Computed values

## Ba4SiGeS4Se4 in Pm, No. 6
HSE06 results
remark: doubtful: it includes the strain energy of another functional's geometry
enthalpy of mixing ΔH_mix from the P21/m end members Ba2SiS2Se2 and Ba2GeS2Se2: 0.618 meV atom⁻¹